Computed values

hexagonal RuZr6As2 (space group P-62m) by a learned potential, Reuss's bound at 300 K, on a structure that the potential relaxed and DFT didn't => Reuss bulk modulus at 300 K from a machine-learning interatomic potential 130.6 GPa
rhombohedral Mg17Ba2 (space group R-3m) by a learned potential, Reuss's bound at 300 K, on a structure that the potential relaxed and DFT didn't => Reuss bulk modulus at 300 K from a machine-learning interatomic potential 30.5 GPa
hexagonal Ga3Nb2Zr3B (space group P63/mcm) by a learned potential, Reuss's bound at 300 K, on a structure that the potential relaxed and DFT didn't => Reuss bulk modulus at 300 K from a machine-learning interatomic potential 140.8 GPa
tetragonal Tc4LaCaSi4 (space group P4/mmm) by a learned potential, Reuss's bound at 300 K, on a structure that the potential relaxed and DFT didn't => Reuss bulk modulus at 300 K from a machine-learning interatomic potential 128.2 GPa
tetragonal Sn2PtOsNb2 (space group P-4m2) by PET-OMAD, Reuss's bound at 300 K (on a structure that the potential relaxed and DFT didn't) => Reuss bulk modulus at 300 K from a machine-learning interatomic potential 161 GPa
hexagonal Ga3Mo2Zr3B (space group P63/mcm) by a learned potential, Reuss's bound at 300 K, on a structure that the potential relaxed and DFT didn't => Reuss bulk modulus at 300 K from a machine-learning interatomic potential 158.5 GPa
cubic Ag4Pd4Y3Sb4 (space group P-43m) by a learned potential, Reuss's bound at 300 K, on a structure that the potential relaxed and DFT didn't => Reuss bulk modulus at 300 K from a machine-learning interatomic potential 96.4 GPa
cubic SnNb6Sb (space group Pm-3) by PET-OMAD, Reuss's bound at 300 K (on a structure that the potential relaxed and DFT didn't) => Reuss bulk modulus at 300 K from a machine-learning interatomic potential 155 GPa
monoclinic Ni2MgO4 (space group P2/m) by PET-OMat, Reuss's bound at 300 K, on a structure that the potential relaxed and DFT didn't => Reuss bulk modulus at 300 K from a machine-learning interatomic potential 127 GPa
orthorhombic Cu5Te2Br (space group P212121) by a learned potential, Reuss's bound at 300 K, on a structure that the potential relaxed and DFT didn't => Reuss bulk modulus at 300 K from a machine-learning interatomic potential 55.7 GPa
tetragonal In2CuLiS4 (space group I-4) by PET-OMAD, Reuss's bound at 300 K (on a structure that the potential relaxed and DFT didn't) => Reuss bulk modulus at 300 K from a machine-learning interatomic potential 51 GPa
ErScWO6 (space group P312) by PET-OMat, Reuss's bound at 300 K (on a structure that the potential relaxed and DFT didn't) => Reuss bulk modulus at 300 K from a machine-learning interatomic potential 137 GPa
tetragonal TcLaSi3 (space group I4mm) by PET-MAD, Reuss's bound at 300 K, on a structure that the potential relaxed and DFT didn't => Reuss bulk modulus at 300 K from a machine-learning interatomic potential 89.5 GPa
TbScNi2 (space group Fm-3m) by a learned potential, Reuss's bound at 300 K, on a structure that the potential relaxed and DFT didn't => Reuss bulk modulus at 300 K from a machine-learning interatomic potential 93.1 GPa
tetragonal Zn12Li (space group I4/mmm) by a learned potential, Reuss's bound at 300 K, on a structure that the potential relaxed and DFT didn't => Reuss bulk modulus at 300 K from a machine-learning interatomic potential 60.7 GPa
hexagonal CdAuYb (space group P-62m) by PET-OMat, Reuss's bound at 300 K (on a structure that the potential relaxed and DFT didn't) => Reuss bulk modulus at 300 K from a machine-learning interatomic potential 53 GPa